Simulation summary

Q: What does r²SCAN give for EuCrTeO6 (space group P-31c)?
A: The field gradient Vzz (O) is 9.35 ×10²¹ V/m², the field gradient's asymmetry (O) is 0.65, the quadrupole coupling size (O) is 5.79 MHz and the highest NQR line (O) is 1.62 MHz.

Q: What does r²SCAN+rVV10 give for Cr2Ta2O11 (space group R-3m)?
A: The field gradient Vzz (Cr) is -1.33 ×10²¹ V/m², the field gradient's asymmetry (Cr) is 0.00, the quadrupole coupling size (Cr) is 4.83 MHz, the highest NQR line (Cr) is 2.42 MHz, the field gradient Vzz (Ta) is 3.64 ×10²¹ V/m² and the field gradient's asymmetry (Ta) is 0.00.

Q: What does r²SCAN give for Ru$_{3}$ThC (space group Pm$\bar{3}$m)?
A: The field gradient Vzz (Th) is 0.00 ×10²¹ V/m², the field gradient Vzz (Ru) is -3.15 ×10²¹ V/m², the field gradient's asymmetry (Ru) is 0.00, the quadrupole coupling size (Ru) is 35.0 MHz, the highest NQR line (Ru) is 10.5 MHz and the field gradient Vzz (C) is 0.00 ×10²¹ V/m².

Q: What does r²SCAN+rVV10 give for PbTlGeCl$_{5}$ (space group C2/c)?
A: The field gradient Vzz (Tl) is 7.78 ×10²¹ V/m², the field gradient's asymmetry (Tl) is 0.54, the field gradient Vzz (Pb) is 18.5 ×10²¹ V/m², the field gradient's asymmetry (Pb) is 0.58, the field gradient Vzz (Ge) is -7.67 ×10²¹ V/m² and the field gradient's asymmetry (Ge) is 0.46.

Q: What does r²SCAN give for CuFeCaC (space group P4/nmm)?
A: The field gradient Vzz (Cu) is 5.75 ×10²¹ V/m², the field gradient's asymmetry (Cu) is 0.00, the quadrupole coupling size (Cu) is 30.6 MHz, the highest NQR line (Cu) is 15.3 MHz, the field gradient Vzz (C) is 1.40 ×10²¹ V/m² and the field gradient's asymmetry (C) is 0.00.

Task: estimate the r²SCAN result for Ti3Ni3GeSi2 (space group P-62m).
Answer: field gradient Vzz (Ti) -1.52 ×10²¹ V/m², field gradient's asymmetry (Ti) 0.84, quadrupole coupling size (Ti) 9.08 MHz, highest NQR line (Ti) 1.80 MHz, field gradient Vzz (Ni) -1.08 ×10²¹ V/m² and field gradient's asymmetry (Ni) 0.83

Task: estimate the r²SCAN+U result for VHP$_{2}$O$_{7}$ (space group P2$_{1}$).
Answer: field gradient Vzz (V) -9.07 ×10²¹ V/m², field gradient's asymmetry (V) 0.72, quadrupole coupling size (V) 11.4 MHz, highest NQR line (V) 2.31 MHz, field gradient Vzz (H) 3.11 ×10²¹ V/m² and field gradient's asymmetry (H) 0.12

Q: What does r²SCAN+U+rVV10 give for Co$_{2}$AgF$_{12}$ (space group P$\bar{1}$)?
A: The field gradient Vzz (Ag) is -13.8 ×10²¹ V/m², the field gradient's asymmetry (Ag) is 0.11, the field gradient Vzz (Co) is 5.59 ×10²¹ V/m², the field gradient's asymmetry (Co) is 0.47, the quadrupole coupling size (Co) is 56.7 MHz and the highest NQR line (Co) is 11.9 MHz.

Task: estimate the r²SCAN result for GaInSc$_{4}$C$_{2}$ (space group P$\bar{6}$m2).
Answer: field gradient Vzz (In) -30.0 ×10²¹ V/m², field gradient's asymmetry (In) 0.00, quadrupole coupling size (In) 560 MHz, highest NQR line (In) 93.4 MHz, field gradient Vzz (Ga) -21.0 ×10²¹ V/m² and field gradient's asymmetry (Ga) 0.00

Task: estimate the r²SCAN result for AlCuSc$_{2}$ (space group Amm2).
Answer: field gradient Vzz (Cu) 4.69 ×10²¹ V/m², field gradient's asymmetry (Cu) 0.20, quadrupole coupling size (Cu) 25.0 MHz, highest NQR line (Cu) 12.6 MHz, field gradient Vzz (Al) 3.00 ×10²¹ V/m² and field gradient's asymmetry (Al) 0.15

Q: What does r²SCAN+rVV10 give for Zn$_{3}$Po$_{2}$Se (space group Cc)?
A: The field gradient Vzz (Se) is 2.34 ×10²¹ V/m² and the field gradient's asymmetry (Se) is 0.24.

Task: estimate the r²SCAN+rVV10 result for Bi$_{3}$Ca$_{7}$N$_{2}$ (space group I4/mmm).
Answer: field gradient Vzz (N) 0.80 ×10²¹ V/m², field gradient's asymmetry (N) 0.00, quadrupole coupling size (N) 0.398 MHz and highest NQR line (N) 0.298 MHz

Task: estimate the r²SCAN+rVV10 result for Ba3B2S6 (space group C2/m).
Answer: field gradient Vzz (B) 2.34 ×10²¹ V/m², field gradient's asymmetry (B) 0.27, quadrupole coupling size (B) 2.29 MHz and highest NQR line (B) 1.16 MHz

Q: What does r²SCAN+rVV10 give for Al$_{2}$PuK$_{2}$Sb$_{4}$ (space group C2/m)?
A: The field gradient Vzz (K) is 0.39 ×10²¹ V/m², the field gradient's asymmetry (K) is 0.81, the quadrupole coupling size (K) is 0.568 MHz, the highest NQR line (K) is 0.314 MHz, the field gradient Vzz (Al) is -0.81 ×10²¹ V/m² and the field gradient's asymmetry (Al) is 0.15.

Q: What does r²SCAN+rVV10 give for VPdTe$_{6}$ (space group P$\bar{1}$)?
A: The field gradient Vzz (Pd) is 1.90 ×10²¹ V/m², the field gradient's asymmetry (Pd) is 0.29, the quadrupole coupling size (Pd) is 30.4 MHz, the highest NQR line (Pd) is 8.97 MHz, the field gradient Vzz (V) is -2.32 ×10²¹ V/m² and the field gradient's asymmetry (V) is 0.98.

Task: estimate the r²SCAN+rVV10 result for C14H21N3OS (space group P-1).
Answer: field gradient Vzz (O) -15.0 ×10²¹ V/m², field gradient's asymmetry (O) 0.21, quadrupole coupling size (O) 9.29 MHz, highest NQR line (O) 2.76 MHz, field gradient Vzz (S) 21.8 ×10²¹ V/m² and field gradient's asymmetry (S) 0.44

Task: estimate the r²SCAN result for PbCuPr (space group P6$_{3}$/mmc).
Answer: field gradient Vzz (Cu) 4.67 ×10²¹ V/m², field gradient's asymmetry (Cu) 0.00, quadrupole coupling size (Cu) 24.8 MHz and highest NQR line (Cu) 12.4 MHz

Task: estimate the r²SCAN+rVV10 result for Bi$_{2}$InAgBa (space group I$\bar{4}$m2).
Answer: field gradient Vzz (Ba) 2.24 ×10²¹ V/m², field gradient's asymmetry (Ba) 0.00, quadrupole coupling size (Ba) 12.8 MHz, highest NQR line (Ba) 6.38 MHz, field gradient Vzz (Ag) -2.17 ×10²¹ V/m² and field gradient's asymmetry (Ag) 0.00

Task: estimate the r²SCAN+rVV10 result for BaCaMgSb2 (space group Cmc21, No. 36).
Answer: field gradient Vzz (Ba) 3.49 ×10²¹ V/m², field gradient's asymmetry (Ba) 0.87, quadrupole coupling size (Ba) 19.9 MHz, highest NQR line (Ba) 11.1 MHz, field gradient Vzz (Ca) 1.39 ×10²¹ V/m² and field gradient's asymmetry (Ca) 0.17

Q: What does r²SCAN give for Zr2Pt4Zn3 (space group C2/m)?
A: The field gradient Vzz (Zr) is 6.67 ×10²¹ V/m², the field gradient's asymmetry (Zr) is 0.11, the quadrupole coupling size (Zr) is 28.4 MHz and the highest NQR line (Zr) is 8.50 MHz.

Q: What does r²SCAN+rVV10 give for UPa$_{2}$Na$_{2}$Se$_{6}$ (space group C2/m)?
A: The field gradient Vzz (Na) is -0.105 ×10²¹ V/m², the field gradient's asymmetry (Na) is 0.18, the quadrupole coupling size (Na) is 0.265 MHz and the highest NQR line (Na) is 0.133 MHz.

Q: What does r²SCAN+rVV10 give for PbS$_{3}$ (space group P2$_{1}$/m)?
A: The field gradient Vzz (Pb) is 19.9 ×10²¹ V/m² and the field gradient's asymmetry (Pb) is 0.93.

Task: estimate the r²SCAN+U result for Cr$_{2}$Mn$_{3}$O$_{8}$ (space group C2/m).
Answer: field gradient Vzz (Cr) 3.54 ×10²¹ V/m², field gradient's asymmetry (Cr) 0.10, quadrupole coupling size (Cr) 12.8 MHz and highest NQR line (Cr) 6.43 MHz

Task: estimate the r²SCAN+rVV10 result for C$_{15}$H$_{15}$NO$_{4}$S (space group P$\bar{1}$).
Answer: field gradient Vzz (N) -8.52 ×10²¹ V/m², field gradient's asymmetry (N) 0.43, quadrupole coupling size (N) 4.21 MHz, highest NQR line (N) 3.61 MHz, field gradient Vzz (S) 5.96 ×10²¹ V/m² and field gradient's asymmetry (S) 0.35

Q: What does r²SCAN+U give for Fe$_{5}$WP$_{6}$O$_{24}$ (space group P1)?
A: The field gradient Vzz (W) is -34.3 ×10²¹ V/m² and the field gradient's asymmetry (W) is 0.11.

Q: What does r²SCAN give for Y$_{4}$N$_{2}$Se$_{2}$S (space group C2/m)?
A: The field gradient Vzz (S) is -2.50 ×10²¹ V/m², the field gradient's asymmetry (S) is 0.85, the quadrupole coupling size (S) is 4.20 MHz and the highest NQR line (S) is 2.34 MHz.

Task: estimate the r²SCAN result for Y2CoNiAl4 (space group Amm2).
Answer: field gradient Vzz (Co) -1.57 ×10²¹ V/m², field gradient's asymmetry (Co) 0.56, quadrupole coupling size (Co) 16.0 MHz, highest NQR line (Co) 3.31 MHz, field gradient Vzz (Ni) 2.16 ×10²¹ V/m² and field gradient's asymmetry (Ni) 0.37

Q: What does r²SCAN give for Y2NiPdGa4 (space group Amm2)?
A: The field gradient Vzz (Ni) is 3.00 ×10²¹ V/m², the field gradient's asymmetry (Ni) is 0.66, the quadrupole coupling size (Ni) is 11.8 MHz, the highest NQR line (Ni) is 6.30 MHz, the field gradient Vzz (Pd) is 3.98 ×10²¹ V/m² and the field gradient's asymmetry (Pd) is 0.74.

Q: What does r²SCAN give for Sn$_{3}$CuY (space group Pbcm)?
A: The field gradient Vzz (Y) is 1.26 ×10²¹ V/m², the field gradient's asymmetry (Y) is 0.08, the field gradient Vzz (Cu) is 1.35 ×10²¹ V/m², the field gradient's asymmetry (Cu) is 0.49, the quadrupole coupling size (Cu) is 7.21 MHz and the highest NQR line (Cu) is 3.74 MHz.

Q: What does r²SCAN give for TaAlCd$_{2}$O$_{6}$ (space group P2$_{1}$/c)?
A: The field gradient Vzz (Cd) is -5.93 ×10²¹ V/m², the field gradient's asymmetry (Cd) is 0.35, the field gradient Vzz (Al) is 0.22 ×10²¹ V/m², the field gradient's asymmetry (Al) is 0.31, the quadrupole coupling size (Al) is 0.795 MHz and the highest NQR line (Al) is 0.234 MHz.

Task: estimate the r²SCAN result for Pt$_{6}$Y$_{2}$B (space group R$\bar{3}$m).
Answer: field gradient Vzz (Y) 0.43 ×10²¹ V/m², field gradient's asymmetry (Y) 0.00, field gradient Vzz (B) -0.32 ×10²¹ V/m², field gradient's asymmetry (B) 0.00, quadrupole coupling size (B) 0.310 MHz and highest NQR line (B) 0.155 MHz

Task: estimate the r²SCAN+rVV10 result for Mn(C$_{3}$H$_{6}$O)$_{2}$(SCN)$_{2}$ (space group P$\bar{1}$).
Answer: field gradient Vzz (N) -3.08 ×10²¹ V/m², field gradient's asymmetry (N) 0.24, quadrupole coupling size (N) 1.52 MHz, highest NQR line (N) 1.23 MHz, field gradient Vzz (Mn) -8.13 ×10²¹ V/m² and field gradient's asymmetry (Mn) 0.40